Simulation summary

BEEF-vdW run on CSnTi₂ (C2/m) finished: theoretical bandgap = 0.00 eV
DFT-r2SCAN run on PdCuZnAl (F-43m) finished: volume per atom = 13.4 Å3/atom